DFT results

Calculations on a $\mathrm{Ga_{Al}}$ center (site 2 of 3) in MoAl$_{2}$ (space group Cmmm) (1 in 36) with r2SCAN yield a substitution energy of 0.29 eV.
Calculations on La substituting for Sr in SrGaAlTe4 (space group I222) (1 in 4) with PBE yield a substitution energy of 0.43 eV.
Calculations on Si substituting for As (site 5 of 6) in In2AlAs3 (space group P3m1) (1 in 24) with r2SCAN yield a substitution energy of 1.68 eV.
Calculations on a $\mathrm{Cl_{Te}}$ center in ordered CdSe$_{0.75}$Te$_{0.25}$ (space group P4/mmm) (1 in 4) with PBEsol (remark: doubtful) yield a substitution energy of -1.52 eV.
With r²SCAN+SOC, we obtain for a $\mathrm{As_{S}}$ center in tetragonal PtS (under -0.75% of biaxial strain in the (001) plane, 1 in 16) (remark: doubtful: it includes the strain energy of another functional's geometry) a substitution energy of 1.26 eV.
With LAK, we obtain for a $\mathrm{P_{Te}}$ center in SnGeSTe (space group R3m) (1 in 7) (remark: doubtful: it includes the strain energy of another functional's geometry) a substitution energy of 0.62 eV.
Calculations on a $\mathrm{Si_{Al}}$ center in ScIn$_{2}$AlN$_{4}$ (space group P$\bar{4}$2m) (1 in 4) with LDA (remark: doubtful: it includes the strain energy of another functional's geometry) yield a substitution energy of 0.80 eV.
Calculations on Te substituting for Se in wurtzite CdSe (space group P63mc) (1 in 18) with LDA (remark: doubtful: it includes the strain energy of another functional's geometry) yield a substitution energy of 0.46 eV.
With r²SCAN+rVV10, we obtain for a $\mathrm{Cd_{In}}$ center (site 1 of 2) in ordered In$_{0.4}$Ga$_{0.6}$As (space group Cm) (1 in 6) a substitution energy of 0.87 eV.
Calculations on a $\mathrm{Ba_{Sr}}$ center in EuGe2-type SrGe$_{2}$ (1 in 9) with PBEsol (remark: doubtful: it includes the strain energy of another functional's geometry) yield a substitution energy of 0.01 eV.
With PET-MAD-S 1.6 (machine-learned potential), we obtain for a $\mathrm{Si_{Sb}}$ center in half-Heusler MgAgSb (1 in 8) a substitution energy of 0.84 eV.
Calculations on a $\mathrm{Cd_{In}}$ center in Sc$_{2}$InN$_{3}$ (space group P$\bar{3}$m1) (1 in 8) with AM05 (remark: doubtful: it includes the strain energy of another functional's geometry) yield a substitution energy of 1.60 eV.